Simulation summary

Within hybrid DFT (HSE06), trigonal ZnBaAsH (P3m1, trigonal) is found to have a theoretical band gap of 1.83 eV.